DFT results

We ran r2SCAN on RbHfAsS (Pmmn, #59) and found that its ΔHf is -1.33 eV per atom. We ran r2SCAN on LiAg3O4 (P2/m) and found that its rigidity modulus is 13 GPa and its modulus of elasticity is 39 GPa.